Computed values

Task: estimate the GLLB-SC result for CdSO4 (space group I-4).
Answer: calculated smallest direct gap 7.321 eV

Task: estimate the PBE0@PBE result for InAl2As3 (space group I-4m2, no. 119).
Answer: calculated band gap 2.4 eV

Q: What does PW91 give for CaCuSe2 (space group P4/mmm, no. 123) (remark: doubtful)?
A: The density of states within about 0.2 eV of the Fermi level is 0.297 states/eV per atom.

Q: What does DFT-r2SCAN give for TaNbN (space group P4/nmm, no. 129)?
A: The volume is 13 Å³/atom.

Q: What does revTPSS give for InAl2P2As (space group I-4m2, no. 119)?
A: The volume is 23 Å³/atom.

Task: estimate the DFT-r2SCAN result for TiTaN2 (space group P-6m2, no. 187) (cell parameters taken from HfTaN2) (remark: doubtful: the k-mesh, or the interpolation on it, may be too coarse).
Answer: resistivity from phonons at 300 K (in the basal plane) 117.4 μΩ cm, resistivity from phonons at 300 K (along c) 46.74 μΩ cm, electron-phonon coupling constant λ 1.146 and electrons' mean free path at 300 K 2.153 nm

Experiment gives TaP (tetragonal, I41md) a density of 11.15 g/cm³ (theoretical density).
Task: estimate the DFT-PBEsol result for TaP (tantalum monophosphide) (space group P-6m2, no. 187).
Answer: density 11.35 g/cm³, mean distance to the nearest neighbour 2.519 Å, lattice constant a 3.285 Å, lattice constant c 3.316 Å and mean distance from the P site to its 6 nearest neighbours 2.519 Å

Task: estimate the DFT-r2SCAN result for YSeH (space group P-6m2, no. 187) (+0.8% axial strain in the [11-20] direction).
Answer: volume 17 Å³/atom

In the lab, Ag2F (P-3m1) shows a resistivity of 90.9 μΩ cm (in the basal plane, 295 K, conductivity, along metallic layers).
Q: What does DFT-PBEsol give for silver subfluoride (Ag2F)?
A: The lowest optical phonon at the zone centre (negative if imaginary) is 80.81 cm⁻¹, the resistivity from phonons at 300 K (in the basal plane) is 10.17 μΩ cm, the resistivity from phonons at 300 K (along c) is 54.99 μΩ cm, the electron-phonon coupling constant λ is 0.270 and the electrons' mean free path at 300 K is 16.86 nm.

Q: What does DFT-r2SCAN give for calcium dicarbide-I (+0.5% axial strain in the [110] direction)?
A: The energy relative to the unstrained cell is 0.104 meV/atom and the uniaxial stress, positive in tension is 0.526 GPa.

Task: estimate the DFT-PBEsol result for ScInAlN3 (space group P3m1).
Answer: bulk modulus 213 GPa

Q: What does DFT-PBEsol give for CsCl-type AuMg (remark: without LO-TO splitting)?
A: The top optical phonon is 206 cm-1.

Task: estimate the DFT-PBEsol result for PbH2 (space group P42/mnm).
Answer: calculated band gap 0.0 eV

Task: estimate the DFT-PBEsol result for Ga3P2Sb (space group I-4m2, no. 119).
Answer: volume 23 Å³/atom

Task: estimate the PET-OMAD-S (machine-learned potential) result for nickeline (NiAs) (space group P63/mmc) (at 2 GPa).
Answer: bulk modulus 151 GPa

Task: estimate the LDA+U result for MgZnO2 (space group R-3m).
Answer: volume 9 Å³/atom